Simulation summary

Crystal	System	Theory	Remark	Defect passivation energy versus isolated N2 and O2 molecules, negative if exothermic, E_F at mid-gap of amorphous InGaZnO4 [eV]
V_O plus 2 N replacing 2 neighboring O, near the a-Al2O3/a-InGaZnO4 heterointerface	z = 0.6 Å into amorphous Al2O3, with z = 0 at interface 1	HISS	one site in one model; a lower structure may be missing; involves a charge at which two N have bonded as N2 or its anion; includes a wider rearrangement of the stack; an unsure charge correction; not checked against measurements	4.11